## OH-terminated amorphous HfO₂ (6.7 OH nm⁻²), reaction Hf(NO3)4 → Hf(NO3)3* + NO3* at a full inhibitor layer of aniline (bound by aniline + OH* → C6H6N* + H2O; 4.2 per nm²), cell footprint 1.19 nm²
rev-vdW-DF2//r2SCAN+rVV10 results
remark: not checked against measurements; a higher saddle may lie on the way; from a constrained structure, not a true saddle; one patch of a glass that a learned potential made
ETS relative to the separated reactants: 2.39 eV
TS energy on the inhibited surface relative to that on the uninhibited surface, each at its best site: 4.14 eV

## clean (110) surface of molybdenum, reaction WCl5 → WCl4* + Cl*, lateral cell area 1.12 nm², under 10 Pa of gas
transition-state theory on optB88-vdW//r2SCAN+rVV10 results
remark: r2SCAN+rVV10 missed its lab check on sticking probabilities; a lower path may exist; a structure isn't fully relaxed; with estimated vibrations
log₁₀ of the net reaction rate per surface site (s⁻¹) at 150 °C, side reactions ignored: 4.1
log₁₀ of the net reaction rate per surface site (s⁻¹) at 250 °C, side reactions ignored: 4.1
log₁₀ of the net reaction rate per surface site (s⁻¹) at 350 °C, side reactions ignored: 4.0
log₁₀ of the net reaction rate per surface site (s⁻¹) at 450 °C, side reactions ignored: 4.0

## amorphous SiO2 with 4.1 OH per nm², reaction O-[C3H9Si]* + Si(NCO)4 → O-Si(NCO)3* + [C3H9Si]NCO at a full inhibitor layer of (dimethylamino)trimethylsilane (bound by SiMe3(NMe2) + H* → SiC3H9* + C2H7N; 2.8 per nm²), less one molecule per cell,, 1.45 nm² cell, gas at 10 Pa
transition-state theory on ωB97M-V//r2SCAN+rVV10 results
remark: not checked against measurements; one patch of a glass that a learned potential made; the slab has a lower form; with estimated vibrations
log₁₀ of the net reaction rate per surface site (s⁻¹) at 150 °C, side reactions ignored: -19.5
log₁₀ of the net reaction rate per surface site (s⁻¹) at 250 °C, side reactions ignored: -16.3
log₁₀ of the net reaction rate per surface site (s⁻¹) at 350 °C, side reactions ignored: -14.1

## W(110), with half a layer of O in threefold hollows (2×1), reaction C4H9S* → C4H9* + S* at a full inhibitor layer of butanethiol (bound by BuSH → C4H9S* + ½ H2; 5.3 per nm²), 1.70 nm² cell
RPBE//r2SCAN+rVV10 results
remark: r2SCAN+rVV10 missed its lab check on layers' densities and losses
barrier height: 0.82 eV

## NH₂/NH-terminated amorphous Si₃N₄ (4.3 NH₂/nm², 4.3 NH/nm²), reaction N-H* + Ru(tmm)(CO)3 → N-Ru(CO)3(tmm·H)* (Ru(tmm)(CO)3 = tricarbonyl(trimethylenemethane)ruthenium) at a full inhibitor layer of pinacolborane (bound by HBpin + H* → BC6H12O2* + H2; 1.7 per nm²), less one molecule per cell,, cell footprint 1.16 nm²
ωB97M-V//r2SCAN+rVV10 results
remark: not checked against measurements; its edge-sharing tetrahedra may be unusually reactive; one patch of a glass that a learned potential made; the slab has a lower form
ETS relative to the separated reactants: 0.51 eV
energy barrier with respect to the adsorbed state: 1.40 eV
TS energy on the inhibited surface relative to that on the uninhibited surface, each at its best site: -0.04 eV
ΔE_rxn (separated reactants → adsorbed products): -0.23 eV

## bare TiN(100), reaction Ru(EtCp)2 → C14H17Ru* + H* (by C-H scission, on the surface's metal atoms; Ru(EtCp)2 = bis(ethylcyclopentadienyl)ruthenium) at a full inhibitor layer of phenylphosphonic acid (bound by PhPO3H2 → PC6H6O3* + ½ H2; 4.5 per nm²), 1.78 nm² cell, gas at 10 Pa
transition-state theory on rev-vdW-DF2//r2SCAN+rVV10 results
remark: not checked against measurements; from a constrained structure, not a true saddle; its electronic state is in doubt; with estimated vibrations
Arrhenius activation energy at 250 °C, relative to the adsorbed state: 3.63 eV
log10 of the surface reaction rate constant relative to the adsorbed state, k in s⁻¹, T = 250 °C: -21.5

## H-capped germanium (100)-(2×1) surface, one H on each atom of the dimers, reaction MoCl5 → MoCl4* + Cl*, cell footprint 1.28 nm²
rev-vdW-DF2//r2SCAN+rVV10 results
remark: r2SCAN+rVV10 missed its lab check on barriers; a lower path may exist; an electron probably moves on adsorption
energy barrier with respect to the adsorbed state: 1.06 eV

## Ru(0001), with a quarter layer of O in hcp hollows (2×2), reaction Hf(MeCp)2Me(OMe) → Hf(MeCp)2Me* + OMe* (Hf(MeCp)2Me(OMe) = methoxo(methyl)bis(methylcyclopentadienyl)hafnium), 1.01 nm² cell, gas at 10 Pa
transition-state theory on optB88-vdW//r2SCAN+rVV10 results
remark: r2SCAN+rVV10 missed its lab check on sticking probabilities; a lower path may exist; crowded by its periodic images; with estimated vibrations
log10 of the surface reaction rate constant relative to the adsorbed state, k in s⁻¹, T = 250 °C: 7.4

## bare Cu(110), reaction [C4H9S]* + MoCl5 → Cl* + [C4H9S]MoCl4 at a full inhibitor layer of butanethiol (bound by BuSH → C4H9S* + ½ H2; 5.6 per nm²), less one molecule per cell,, 1.08 nm² cell, gas at 10 Pa
transition-state theory on rev-vdW-DF2//r2SCAN+rVV10 results
remark: not checked against measurements; from a constrained structure, not a true saddle; the adsorbed precursor is ionized, so this holds only at about one per cell; the top may be a constrained point on the way into the layer; with estimated vibrations
log10 of the surface reaction rate constant relative to the adsorbed state, k in s⁻¹, T = 400 °C: 8.2

## Si₀.₅Ge₀.₅(100):OH,H with OH on Si and H on Ge in each dimer, alternating sides along the row, reaction Ge-H* + Ru(EtCp)2 → Ge-Ru(EtCp)* + EtCpH (Ru(EtCp)2 = bis(ethylcyclopentadienyl)ruthenium) at a full inhibitor layer of (dimethylamino)trimethylsilane (bound by SiMe3(NMe2) + H* → SiC3H9* + C2H7N; 3.3 per nm²), lateral cell area 1.22 nm², under 10 Pa of gas
transition-state theory on ωB97M-V//r2SCAN+rVV10 results
remark: not checked against measurements; a structure isn't fully relaxed; from a constrained structure, not a true saddle; one random arrangement of the alloy; the final products' energy is unknown; with estimated vibrations
log₁₀ of the net reaction rate per surface site (s⁻¹) at 150 °C, side reactions ignored: -74.1
log₁₀ of the net reaction rate per surface site (s⁻¹) at 250 °C, side reactions ignored: -60.1
log₁₀ of the net reaction rate per surface site (s⁻¹) at 350 °C, side reactions ignored: -50.6

## AlN(0001), with NH2 on three in four of the top Al atoms and NH3 on the rest, carrying the product of N-H* + Ru(acac)2(CO)2 → N-Ru(acac)(CO)2* + Hacac, reaction Ru(acac)(CO)2* + H2 → RuH(CO)2* + Hacac, cell footprint 1.00 nm²
optB88-vdW//r2SCAN+rVV10 results
remark: not checked against measurements; the polar slab has an unscreened field; the precursor's own reaction is doubtful
ΔE_rxn (separated reactants → adsorbed products): -0.44 eV
ΔEr for non-interacting reactants going to non-interacting products: 0.54 eV
energy required to desorb the gaseous product: 0.98 eV

## amorphous Al2O3 with 7.2 OH per nm², carrying the product of O-H* + MoCp2H2 → O-MoH2(C5H5)* + CpH, reaction MoH2(C5H5)* + H2 → MoH3(C5H5)* + H* (with that H on an atom that held the fragment), lateral cell area 1.11 nm², under 10 Pa of gas
transition-state theory on optB88-vdW//r2SCAN+rVV10 results
remark: not checked against measurements; one patch of a glass that a learned potential made; the product can fall back, so it assumes a further step that takes 1 s; the slab has a lower form
log₁₀ of the net reaction rate per surface site (s⁻¹) at 150 °C, side reactions ignored: -19.4
log₁₀ of the net reaction rate per surface site (s⁻¹) at 250 °C, side reactions ignored: -17.7
log₁₀ of the net reaction rate per surface site (s⁻¹) at 350 °C, side reactions ignored: -16.6
log₁₀ of the net reaction rate per surface site (s⁻¹) at 450 °C, side reactions ignored: -15.8

## amorphous MoO₃ surface bearing 4.1 OH groups per square nanometer, a model of the native oxide on Mo metal, reaction MoCl5 → MoCl4* + Cl* at a full inhibitor layer of (dimethylamino)trimethylsilane (bound by SiMe3(NMe2) + H* → SiC3H9* + C2H7N; 2.7 per nm²), cell footprint 1.46 nm²
r2SCAN+rVV10 results
remark: not checked against measurements; a product has no bond to the surface, and might desorb; an electron may have moved between the precursor and the surface; its electronic state is in doubt; may be too low, as electrons probably enter the slab's coarsely sampled conduction band; one patch of a glass that a learned potential made
ΔE_rxn (separated reactants → adsorbed products): -0.90 eV

## amorphous Ta₂O₅ with 4.7 OH per nm² after the reaction O-H* + MoO₂(acac)2 → O-MoO₂(acac)* + Hacac, H2 adsorbed, cell footprint 1.27 nm²
optB88-vdW//r2SCAN+rVV10 results
remark: not checked against measurements; one patch of a glass that a learned potential made; the precursor's own reaction is doubtful; the reference surface relaxed to a lower form; the slab has a lower form
molecular adsorption energy (negative if bound): -0.14 eV

## bare (110) face of NiAl, reaction Ru(dmbd)(CO)3 → Ru(dmbd)(CO)2* + CO* (Ru(dmbd)(CO)3 = tricarbonyl(2,3-dimethylbutadiene)ruthenium), lateral cell area 0.92 nm², under 10 Pa of gas
transition-state theory on optB88-vdW//r2SCAN+rVV10 results
remark: r2SCAN+rVV10 missed its lab check on sticking probabilities; a higher saddle may lie on the way
log10(k_rev/s⁻¹) at 250 °C: 5.3